Simulation summary

Crystal, Symmetry, System, Method, Remark, Result
CaTiF₆, Fm3̄m, (001)-plane biaxial strain: +2%, DFT (PBEsol), doubtful, direction-averaged hole mass mh (harmonic mean) 5.047 m_e
Ca₂BiTaO₆, Amm2, -, DFT (r2SCAN), doubtful, direction-averaged hole mass mh (harmonic mean) 1.536 m_e
TlVF₆, R3̄, -, DFT (r2SCAN), -, direction-averaged hole mass mh (harmonic mean) 1.248 m_e; GH 5.13 GPa; VRH Young's modulus 13.55 GPa; single-crystal elastic constant C11 22.56 GPa; single-crystal elastic constant C12 10.77 GPa
C₅H₄F₂OS₂, C2/c, "under biaxial strain of +1.5% in the (100) plane, other dimensions fixed", rVV10, doubtful, direction-averaged hole mass mh (harmonic mean) 3.329 m_e
B₄SbAsP₂, Pm, -, AM05, doubtful: the gap is so narrow that the bands may be inverted, direction-averaged hole mass mh (harmonic mean) 0.341 m_e
AgAlS₂, Pna2₁, uniaxially strained by -1.5% along [001], r2SCAN+SOC, doubtful, direction-averaged hole mass mh (harmonic mean) 1.154 m_e
C₆H₈N₂O₂, P2₁/c, -, PBEsol+D3, -, direction-averaged hole mass mh (harmonic mean) 2.345 m_e
C₄H₉N₅, C2/c, -, r2SCAN+D3(BJ), doubtful, direction-averaged hole mass mh (harmonic mean) 3.636 m_e
Sr₂TeSeV₄O₁₆, C2/m, uniaxially strained by +1% along [100], DFT (r2SCAN), doubtful, direction-averaged hole mass mh (harmonic mean) 2.689 m_e
AuAlSnSe4, I-4, -, MS2, -, direction-averaged hole mass mh (harmonic mean) 0.276 m_e
Cs₂Rb₂Mg₄Sb₃As, I4mm, at the lattice parameters of Cs₂K₂Mg₄Sb₃As, DFT (r2SCAN), -, direction-averaged hole mass mh (harmonic mean) 0.557 m_e; GH 13.10 GPa; VRH Young's modulus 32.96 GPa; single-crystal elastic constant C11 55.82 GPa; single-crystal elastic constant C12 7.50 GPa
Ne, Fm3̄m, -, DFT (LDA), doubtful, direction-averaged hole mass mh (harmonic mean) 5.308 m_e
C₁₃H₉BrN₂O₂Te, P2₁/c, -, HISS+SOC, doubtful, direction-averaged hole mass mh (harmonic mean) 5.675 m_e
Mg₂AgAlTe₄, I4̄2m, (100)-plane biaxial strain: -1%, BEEF-vdW, -, direction-averaged hole mass mh (harmonic mean) 0.426 m_e; total energy per atom referenced to zero strain 0.785 meV/atom; mean biaxial stress (tension positive) -0.406 GPa
C₁₀H₉BrClNO₂, P2₁, P = 2 GPa, r2SCAN+rVV10+SOC, -, direction-averaged hole mass mh (harmonic mean) 3.053 m_e
Mg₆TeSe₅, C2/m, -, DFT (PBEsol), -, direction-averaged hole mass mh (harmonic mean) 0.355 m_e; GH 41.33 GPa; VRH Young's modulus 101.2 GPa; νH 0.225; polycrystalline P-wave velocity 5.160 km s⁻¹
trippkeite CuAs₂O₄, -, (110)-plane biaxial strain: -0.75%, r2SCAN+D3(BJ), -, direction-averaged hole mass mh (harmonic mean) 2.479 m_e; maximum local spin moment 0.674 μB; total energy per atom referenced to zero strain 0.876 meV/atom; mean biaxial stress (tension positive) -1.071 GPa
PtS₂Cl₆, P1̄, P = 2 GPa, HSE06+D3(BJ), doubtful, direction-averaged hole mass mh (harmonic mean) 2.232 m_e
C₇H₅IO₂, P2₁, -, HSE06+D3(BJ), doubtful, direction-averaged hole mass mh (harmonic mean) 1.967 m_e
ScInTeS₅, P1, at the lattice parameters of InGaTeS₅, DFT (PBEsol), -, direction-averaged hole mass mh (harmonic mean) 1.700 m_e
PbGeSi4N8, I-4, +1.5% shear strain between [100] and [001], DFT (PBEsol), doubtful, direction-averaged hole mass mh (harmonic mean) 1.410 m_e
Ba₃Ti₂O₃S₄, P6₃, -, DFT (PBEsol), doubtful, direction-averaged hole mass mh (harmonic mean) 3.973 m_e
KAg₂PSe₄, I222, at the lattice parameters of KAu₂PSe₄, DFT (r2SCAN), -, direction-averaged hole mass mh (harmonic mean) 0.471 m_e
Ge₂BiNbO₆, R3, -, mBJ, -, direction-averaged hole mass mh (harmonic mean) 0.818 m_e